Q: What does r²SCAN give for Pd3Ag (Pmm2)?
A: The shortest Ag–Ag bond length is 2.75 Å and the shortest Pd–Pd bond length is 2.75 Å.

Task: estimate the r2SCAN+rVV10 result for RhS2O6F2 (P-1).
Answer: nearest-neighbour bond length d(S–O) 1.43 Å, nearest-neighbour bond length d(S–F) 1.56 Å and nearest-neighbour bond length d(Rh–O) 2.07 Å

Task: estimate the r²SCAN result for ScBe13 (Fm-3c).
Answer: shortest Be–Be bond length 2.12 Å and nearest-neighbour bond length d(Sc–Be) 2.94 Å

Q: What does r²SCAN give for phenakite-type LiZnAsO4?
A: The nearest-neighbour bond length d(As–O) is 1.69 Å, the nearest-neighbour bond length d(Li–O) is 1.92 Å and the nearest-neighbour bond length d(Zn–O) is 1.93 Å.

Q: What does r2SCAN+rVV10 give for Ba2Pd2Ga (R-3m)?
A: The nearest-neighbour bond length d(Pd–Ga) is 2.61 Å and the nearest-neighbour bond length d(Ba–Pd) is 3.23 Å.

Q: What does r²SCAN give for La2PtCuZn4 (Amm2)?
A: The nearest-neighbour bond length d(Cu–Zn) is 2.58 Å, the nearest-neighbour bond length d(Pt–Zn) is 2.68 Å, the nearest-neighbour bond length d(La–Pt) is 2.82 Å and the nearest-neighbour bond length d(La–Cu) is 2.86 Å.

Task: estimate the r²SCAN result for NbZn7 (Fm-3m).
Answer: nearest-neighbour bond length d(Nb–Zn) 2.76 Å and shortest Zn–Zn bond length 2.76 Å

Q: What does r²SCAN give for CeMnSi (P4/nmm)?
A: The nearest-neighbour bond length d(Mn–Si) is 2.56 Å and the nearest-neighbour bond length d(Ce–Si) is 3.09 Å.

Task: estimate the r2SCAN+rVV10 result for CsRbSiTeSeS (C2/m).
Answer: nearest-neighbour bond length d(Si–S) 2.21 Å, nearest-neighbour bond length d(Si–Se) 2.22 Å, nearest-neighbour bond length d(Si–Te) 2.46 Å, nearest-neighbour bond length d(Rb–Se) 3.42 Å and nearest-neighbour bond length d(Cs–Se) 3.64 Å

Task: estimate the r2SCAN+rVV10 result for C3H3F3LiNO3S (P2_1/c).
Answer: nearest-neighbour bond length d(C–H) 1.09 Å, nearest-neighbour bond length d(C–N) 1.15 Å, nearest-neighbour bond length d(C–F) 1.33 Å, nearest-neighbour bond length d(O–S) 1.45 Å and nearest-neighbour bond length d(Li–O) 1.91 Å

Q: What does r2SCAN+rVV10 give for BaNb3Te3 (P2_1/m)?
A: The shortest Nb–Nb bond length is 2.66 Å, the nearest-neighbour bond length d(Nb–Te) is 2.89 Å and the nearest-neighbour bond length d(Ba–Te) is 3.53 Å.

Task: estimate the r²SCAN result for Zn3Ga8 (Pm-3m).
Answer: nearest-neighbour bond length d(Zn–Ga) 2.60 Å